Simulation summary

| crystal | symmetry | theory | remark | energy of mixing from CdSnGe2O7 and CdSnSi2O7 in the C2 structure [meV/atom] |
|---|---|---|---|---|
| CdSnSiGeO₇ | P1 | PBE+D3(BJ) | doubtful: it includes the strain energy of another functional's geometry | 2.341 |